First-principles data

WC gives a neutral tin antisite on the silicon site (next to 4 Sn) in Ge3SiSn2 (P3m1, No. 156) (36-atom cell, μi = μi(pure element)) (remark: doubtful: it includes the strain energy of another functional's geometry) a defect formation energy of 0.13 eV.
DFT (LDA) predicts that a neutral selenium antisite on the sulfur site in ordered Cd0.5Zn0.5S0.5Se0.5 (Pmc21, No. 26) (32-atom cell, μi = μi(pure element)) (remark: doubtful: it includes the strain energy of another functional's geometry) has a defect formation energy of 0.30 eV.
r2SCAN+D3(BJ)-ATM predicts that a neutral platinum antisite on the selenium site (site 2 of 2) in Pt3S2Se4 (P-3m1, No. 164) (36-atom cell, μi = μi(pure element)) (remark: doubtful: it includes the strain energy of another functional's geometry) has a defect formation energy of 0.87 eV.
WC gives a neutral arsenic antisite on the bromine site (site 1 of 2) in AsBrCr (R3m, No. 160) (24-atom cell, μi = μi(pure element)) (remark: doubtful: it includes the strain energy of another functional's geometry) a defect formation energy of 1.69 eV.
vdW-DF-C09 predicts that a neutral Se vacancy (next to 3 W) in TaWS2Se2 (P3m1) (24-atom cell, from the pure elements) (remark: doubtful: it includes the strain energy of another functional's geometry) has a defect formation energy of 3.36 eV.
DFT (r2SCAN) gives a neutral indium vacancy in InAs (indium monoarsenide) (32-atom cell, In-rich growth conditions) a defect formation energy of 3.98 eV.
DFT (r2SCAN) predicts that a neutral nitrogen interstitial in HfN6Ti2Zr3 (Cm, No. 8) (36-atom cell, μi = μi(pure element)) (remark: doubtful: it includes the strain energy of another functional's geometry) has a defect formation energy of 3.14 eV.
r2SCAN+D3(BJ) gives a neutral zinc vacancy in ordered Mg0.5Zn0.5O (P3m1, No. 156) ((0001) biaxial strain ε = +2%, 36-atom cell, relative to the pure elements) a defect formation energy of 6.29 eV.
PBE+D3(BJ) gives a neutral selenium vacancy (site 1 of 7) in Pt3SSe7Ti (Pm, No. 6) (24-atom cell, μi = μi(pure element)) a defect formation energy of 1.85 eV.
SevenNet-0 (machine-learned potential) predicts that a neutral zinc antisite on the tellurium site in wurtzite zinc telluride (P63mc, No. 186) (36-atom cell, Te-rich growth conditions) has a defect formation energy of 3.03 eV.
SevenNet-l3i5 (machine-learned potential) predicts that a neutral iridium antisite on the ruthenium site in AlIrRuTi (Cmm2, No. 35) ((110) biaxial strain ε = +3.6%, 32-atom cell, relative to the pure elements) has a defect formation energy of -0.40 eV.
PET-OMAD-S+D3(BJ) (machine-learned potential) predicts that a neutral W vacancy (site 3 of 4) in W4S7Te (P3m1) (36-atom cell, from the pure elements) has a defect formation energy of 6.11 eV.
PET-OMAD-S (machine-learned potential) predicts that a neutral H interstitial in In2AlNAs2 (Imm2) (30-atom cell, from the pure elements) has a defect formation energy of -0.47 eV.
PBE+D3(BJ) predicts that a neutral sulfur vacancy (site 5 of 6) in MoS6W2 (Cm, No. 8) (27-atom cell, μi = μi(pure element)) has a defect formation energy of 3.25 eV.
DFT-PBEsol predicts that a neutral copper vacancy in Cu3N (tricopper nitride) (Pm-3m, No. 221) (32-atom cell, Cu-rich growth conditions) has a defect formation energy of 0.47 eV.
PET-OMat-S (machine-learned potential) predicts that a neutral zirconium vacancy in Re2Zr (P63/mmc, No. 194) (36-atom cell, Re-rich growth conditions) has a defect formation energy of 3.40 eV.